Ag$_{3}$Ge$_{5}$P$_{6}$ [I$\bar{4}$3m] / r²SCAN / mass-specific isochoric heat capacity at 298 K: 0.359 J/g·K
Ca$_{3}$Mg$_{2}$Cu$_{2}$As$_{4}$ [P$\bar{3}$m1], free carriers (electrons) / HSE06 with spin–orbit coupling / (S²σ/τ)_max at T = 300 K: 14 ×10¹⁰ W/(m K² s) / (S²σ/τ)_max at T = 600 K: 36 ×10¹⁰ W/(m K² s) / (S²σ/τ)_max at T = 900 K: 69 ×10¹⁰ W/(m K² s)